Computed values

According to rev-vdW-DF2, conversion of surface-bound cyclo[CCH₂CH(O)CHCHCH] to cyclo[CCHCH(O)CHCHCH] by O adatoms, with OH* as co-product, on Mo(110) (remark: not checked against measurements) has a ΔEr (each adsorbed species calculated separately) of 0.84 eV.
According to rev-vdW-DF2, the elementary step CH₂C(O)O* + * → CHC(O)O* + H* on Ru(10-11) (remark: not checked against measurements) has a ΔEr (each adsorbed species calculated separately) of 0.08 eV.
At the HSE06-D3(BJ)//r2SCAN+rVV10 level, the reaction SnCl4 → SnCl3* + Cl* (opening one of the surface's Si-O bonds) on dried amorphous SiO2, with strained, exposed Si and 1.4 free OH per nm² (1.45 nm² cell) (remark: not checked against measurements; one patch of a glass that a learned potential made; the slab has a lower form) shows a ΔE, separated reactants → adsorbed products of -2.71 eV.
According to r2SCAN+rVV10, the reaction Si-O + H2O → Si-OH + H-O of one molecule with one Si-O bond in H-free amorphous silicon oxycarbide with 9 at.% C (Si₄₂C₁₀O₆₄ model) (at one 1.61 Å bond picked as typical, with the attacked Si bonded to 4 O, and the leaving O to 2 Si at an angle of 129° to the bond) (remark: this method missed its lab check on reaction energies; the glass is a bond-switching model; the attacked bond doesn't fully break) has a reaction energy relative to the gas-phase molecule and the pristine glass (negative = exothermic) of 0.32 eV.
At the RPBE//rev-vdW-DF2 level, the surface step SiH₃OH(ads) → SiH₃(ads) + OH(ads) on CsCl-structured RuSi(110) with mixed Ru/Si termination (remark: not checked against measurements) shows a ΔEr (each adsorbed species calculated separately) of 0.60 eV.
According to rev-vdW-DF2, loss of one H atom from adsorbed CH₃CH₂CH₂CH₃ to the surface, forming CH₃CH₂CH₂CH₂* and H*, on Si-terminated WSi₂(112) in the tetragonal phase (remark: not checked against measurements) has a ΔEr (each adsorbed species calculated separately) of -0.87 eV.
At the rev-vdW-DF2//r2SCAN+rVV10 level, the reaction O-H* + MoCl5 → O-MoCl4* + HCl at a full inhibitor layer of ethanol (bound by EtOH + OH* → C2H5O* + H2O; 5.4 per nm²) on amorphous Al₂O₃ with 7.2 OH/nm² (1.11 nm² cell) (remark: not checked against measurements; one patch of a glass that a learned potential made; the slab has a lower form) shows an overall reaction energy, separated reactants to separated products of -0.04 eV.
At the rev-vdW-DF2 level, the elementary step CH₃C(C)NH₂* + * → CH₃C(C)NH* + H* on Rh(111) (remark: not checked against measurements) shows a ΔEr (each adsorbed species calculated separately) of 0.20 eV.